Computed values

Task: estimate the r2SCAN result for In3B2N5 (C2/m).
Answer: mean bond length between the B site and its 6 nearest neighbours 1.891 Å

Q: What does PBEsol give for In4BP2Sb3 (C2)?
A: The mean bond length between the B site and its 6 nearest neighbours is 2.672 Å.

Task: estimate the r2SCAN result for Zr2Ti2B3 (C2/m).
Answer: mean bond length between the B site and its 6 nearest neighbours 2.343 Å